SiO$_2$/Si(110) interface, Si dangling bond (backed by three Si, a centre of the Pb family) near the interface, 0.9 Å into the Si from interface 1, total charge 0, reaction: Si• + H2 → Si-H + H | LC-ωPBE (remark: one path at one site in one model; the same calculation in HSE06 missed its lab check) | ΔE$_{rxn}$ (separated reactants → separated products): 0.96 eV
silicon dangling bond with three oxygen back bonds near the interface between SiO$_2$ and the polar surfaces of 4H-SiC, 4.6 Å into the amorphous SiO2 from interface 1, the Si face, (0001), of 4H-SiC against SiO2, total charge 0, reaction: Si• + HF → Si-F + H | hybrid DFT (HSE06) (remark: one path at one site in one model; an end point may not be fully relaxed; not checked against measurements) | ΔE$_{rxn}$ (separated reactants → separated products): -0.95 eV
an N dangling bond (backed by two Si) near the interface of Si3N4 on the polar faces of Al0.25Ga0.75N, 2.4 Å into the amorphous Si3N4 from interface 2, the N face, (000-1), of Al0.25Ga0.75N against Si3N4, total charge 0, reaction: N• + H2 → N-H + H | HISS (remark: one path at one site in one model; not checked against measurements) | ΔE$_{rxn}$ (separated reactants → separated products): 0.23 eV
Ge dangling bond backed by two Si and one Ge near the interface of SiO$_2$ on relaxed Si$_{0.5}$Ge$_{0.5}$(001), 0.9 Å into the Si0.5Ge0.5 from interface 1, total charge 0, reaction: Ge• + HF → Ge-F + H | HISS (remark: one path at one site in one model; not checked against measurements) | ΔE$_{rxn}$ (separated reactants → separated products): 1.02 eV
threefold-coordinated Ge atom with one dangling bond and three Ge neighbours, near the interface between GeO$_2$ and Ge(110), 0.8 Å into the Ge from interface 2, total charge 0, reaction: Ge• + H2 → Ge-H + H | LC-ωPBE (remark: one path at one site in one model; not checked against measurements) | ΔE$_{rxn}$ (separated reactants → separated products): 1.21 eV
Si dangling bond back-bonded to three C atoms near the Al$_2$O$_3$/4H-SiC(0001) interface, 0.9 Å into the 4H-SiC from interface 1, the Si face, (0001), of 4H-SiC against Al2O3, total charge 0, reaction: Si• + H2 → Si-H + H | RPBE (remark: one path at one site in one model; the same calculation in HSE06 missed its lab check) | ΔE$_{rxn}$ (separated reactants → separated products): 1.08 eV